V2TiSi6 [C222] (using the TiNb2Si6 cell parameters) was studied in DFT-r2SCAN, where its room-temperature resistivity equals 27.4 μΩ-cm. SrGeO3 [Pm-3m] (at 10 GPa) was studied in DFT-PBEsol, where its static relative permittivity equals 18.4. In experiments on SrGeO3 (perovskite, Pm-3m), the static permittivity is 100 (approximate, powdered compact, capacitance at 100 kHz, decompressed high-pressure phase, far-IR reflectivity and capacitance). Within DFT-PBEsol, Ni2AuAl [P4/mmm] (on the lattice of Ni2AuGa) is found to have a lowest zone-centre optic mode frequency (negative when imaginary) of 118.2 cm^-1. Zn4Mg2Sb3As [Cm] was studied in DFT-HSE06, where its calculated Eg equals 0.00 eV. Al4PtNi3 [Pmmm] was studied in DFT-r2SCAN (remark: without LO-TO splitting), where its top zone-centre optical mode equals 361 cm^-1. Heusler InAg2La was studied in PBEsol+SOC, where its density of states N(E) averaged over approximately EF ± 0.4 eV equals 0.456 states/eV per atom. ZnK4Sb2 [R-3m] (biaxially strained by +1% in the (10-10) plane) was studied in r²SCAN+D4, where its cell volume per atom equals 42.9 Å3/atom. Within GLLB-SC, BaSrMgAs2 [Cmc21] is found to have a mh* (harmonic average over directions) of 0.654 m_0. Ba2Ni2In [R-3m] was studied in DFT-r2SCAN, where its density of states N(E) averaged over approximately EF ± 0.2 eV equals 0.943 states/eV per atom, its C11 equals 61.73 GPa, its C12 equals 30.54 GPa, its C13 equals 3.35 GPa, its C33 equals 25.30 GPa and its C44 equals -4.34 GPa. InMg8 [I4/mmm] was studied in DFT-PBEsol, where its density of states N(E) averaged over approximately EF ± 0.2 eV equals 0.397 states/eV per atom, its polycrystalline shear modulus in the Voigt-Reuss-Hill approximation equals 19.86 GPa, its isotropic Young's modulus in the Voigt–Reuss–Hill (VRH) scheme equals 51.06 GPa, its C11 equals 66.73 GPa, its C12 equals 21.44 GPa and its C13 equals 30.93 GPa. V2MoNbC2 [P4mm] was studied in DFT-r2SCAN, where its calculated Eg equals 0.00 eV. Cd2Pb2S3Te [Cm] was studied in SCAN (remark: doubtful: it includes the strain energy of another functional's geometry), where its enthalpy of formation equals -0.53 eV/atom.